Crystal; Symmetry; Case; Theory; Remark; Result
Ni₂Zn₃Ge; #227; structure optimized with r2SCAN; HSE06 + Boltzmann transport with a constant relaxation time; the same calculation in r2SCAN missed its lab check on Hall coefficients for a constant mean free path; initial slope dρ_H/dB of the ordinary Hall resistivity at 295 K (negative if electron-like) 2.15 ×10⁻¹⁰ m³/C
Tl; #194; structure optimized with r2SCAN; PBEsol + Boltzmann transport with a constant relaxation time; the same calculation in r2SCAN missed its lab check on Hall coefficients for a constant mean free path; "normal Hall coefficient at 295 K (low field along a, negative for n-type conduction) -1.43 ×10⁻¹⁰ m³/C; ordinary Hall coefficient R0 in the low-field limit (T = 295 K, H ∥ c, negative for electrons) -0.958 ×10⁻¹⁰ m³/C; ordinary RH at 295 K (low-field limit, directional average, negative if electron-like) -1.27 ×10⁻¹⁰ m³/C"
InTaS₂; #194; structure optimized with r2SCAN; LAK + Boltzmann transport with a constant mean free path; "the same calculation in r2SCAN missed its lab check; without dispersion, so weakly bound layers or chains may lie too far apart; so anisotropic that a polycrystal's value can lie far from the mean"; "normal Hall coefficient at 295 K (low field along a, negative for n-type conduction) 4.41 ×10⁻¹⁰ m³/C; ordinary Hall coefficient R0 in the low-field limit (T = 295 K, H ∥ c, negative for electrons) -0.608 ×10⁻¹⁰ m³/C; ordinary RH at 295 K (low-field limit, directional average, negative if electron-like) 2.74 ×10⁻¹⁰ m³/C"
CaPtIn₂; #63; r2SCAN-optimized geometry with lattice parameters a < c < b; r2SCAN + SOC + Boltzmann transport with a constant relaxation time; the same calculation in r2SCAN missed its lab check on Hall coefficients for a constant mean free path; "normal Hall coefficient at 295 K (low field along a, negative for n-type conduction) 0.480 ×10⁻¹⁰ m³/C; low-field Hall coefficient R0 for H ∥ b at T = 295 K 2.49 ×10⁻¹⁰ m³/C; ordinary Hall coefficient R0 in the low-field limit (T = 295 K, H ∥ c, negative for electrons) -0.571 ×10⁻¹⁰ m³/C; ordinary RH at 295 K (low-field limit, directional average, negative if electron-like) 0.801 ×10⁻¹⁰ m³/C"
LuRuB₂; #62; r2SCAN-optimized geometry with lattice parameters b < a < c; r2SCAN + SOC + Boltzmann transport with a constant relaxation time; the same calculation in r2SCAN missed its lab check on Hall coefficients for a constant mean free path; "normal Hall coefficient at 295 K (low field along a, negative for n-type conduction) 3.71 ×10⁻¹⁰ m³/C; low-field Hall coefficient R0 for H ∥ b at T = 295 K 6.97 ×10⁻¹⁰ m³/C; ordinary Hall coefficient R0 in the low-field limit (T = 295 K, H ∥ c, negative for electrons) 4.84 ×10⁻¹⁰ m³/C; ordinary RH at 295 K (low-field limit, directional average, negative if electron-like) 5.17 ×10⁻¹⁰ m³/C"
half-Heusler MgNiBi; #216; -; RPBE + Boltzmann transport with electron-phonon scattering; the same calculation in r2SCAN missed its lab check on Hall coefficients for a constant mean free path; "initial slope dρ_H/dB of the ordinary Hall resistivity at 295 K (negative if electron-like) 2.10 ×10⁻¹⁰ m³/C; lattice-scattering-limited Hall mobility at 295 K 18 cm²/Vs"
eta-AuSn4; Ccce; r2SCAN structure, axes c < a < b; PBEsol + Boltzmann transport with a constant relaxation time; the same calculation in r2SCAN missed its lab check on Hall coefficients for a constant mean free path; "normal Hall coefficient at 295 K (low field along a, negative for n-type conduction) 1.69 ×10⁻¹⁰ m³/C; low-field Hall coefficient R0 for H ∥ b at T = 295 K 0.279 ×10⁻¹⁰ m³/C; ordinary Hall coefficient R0 in the low-field limit (T = 295 K, H ∥ c, negative for electrons) -0.469 ×10⁻¹⁰ m³/C; ordinary RH at 295 K (low-field limit, directional average, negative if electron-like) 0.498 ×10⁻¹⁰ m³/C"
IrTe2; C2/m; r2SCAN structure, axes b < c < a; HSE06 + Boltzmann transport with a constant mean free path; "the same calculation in r2SCAN missed its lab check; so anisotropic that a polycrystal's value can lie far from the mean"; ordinary RH at 295 K (low-field limit, directional average, negative if electron-like) -0.339 ×10⁻¹⁰ m³/C